DFT results

compound & symmetry & system & method & remark & result & experiment \\
\hline
B3NP2 & Imm2 & neutral P-on-B antisite (next to 2 N), 30-atom cell, from the pure elements & LAK & doubtful: it includes the strain energy of another functional's geometry & defect formation energy 2.49 eV & - \\
HfSn3Se8 & P-3m1 & sheet, 1 layer & HSE06@PBE & - & calculated band gap 0.90 eV & - \\
PdNb$_2$S$_6$ & C2/m & isolated sheet, layer count 2 & r2SCAN+rVV10 & - & cleavage energy 0.39 J/m² & - \\
InSe & R3m & isolated sheet, layer count 2 & r2SCAN+rVV10 & - & calculated smallest direct gap 1.512 eV & bulk InSe (rhombohedral, R3m): smallest direct gap = 1.35 eV \\
Fe$_6$AlInC$_2$ & Fm$\bar{3}$m & - & PBEsol & - & density 7.820 g/cm³; mean distance to the nearest neighbour 2.036 Å; lattice constant a 7.521 Å; mean distance from In to its 12 nearest neighbours 2.659 Å & - \\
NbW$_2$MoS$_8$ & P$\bar{6}$m2 & neutral sulfur-on-tungsten antisite defect (S$_{W}$), 36-atom supercell, referenced to the pure elements & rVV10 & - & defect formation energy 5.64 eV & - \\
Mn3Sn & P63/mmc & (0001) surface, 8.5 Å film & vdW-DF-C09 & doubtful: it includes the strain energy of another functional's geometry & surface energy 2.22 J/m² & - \\
MnP-type IrSi & - & (1 0 0) slab, 11.1 Å slab & r2SCAN & doubtful: it includes the strain energy of another functional's geometry & surface energy 2.77 J/m² & - \\
Pt$_2$Ge & P31m & antimony substitutional on germanium (Sb$_{Ge}$) (site 2 of 2), 1 in every 9 substituted & PBEsol & doubtful: it includes the strain energy of another functional's geometry & substitution energy 0.89 eV & - \\
Zr$_2$N & P4$_2$/mnm & (1 0 0) slab, 5.4 Å slab & PBEsol & - & work function 3.46 eV & - \\
ordered Zr$_{0.5}$Ti$_{0.5}$Si & Pmn2$_1$ & - & PBEsol & doubtful: it includes the strain energy of another functional's geometry & energy of formation -0.92 eV per atom & - \\
B20 CoGe & P2$_1$3 & (0 0 1) slab, 13.9 Å slab & revTPSS & doubtful: it includes the strain energy of another functional's geometry & surface energy 1.78 J/m² & - \\